[r2SCAN] AgScHfSe4 (No. 74), (110) face: surface formation energy = 0.51 J/m²
[r2SCAN] Al5GeP4 (No. 160), (11-20) face: surface formation energy = 0.95 J/m²
[r2SCAN] ScTaAl2 (No. 139), (101) face: surface formation energy = 1.95 J/m²
[r2SCAN] LiCuAl2O4 (No. 164), (01-11) face: surface formation energy = 1.35 J/m²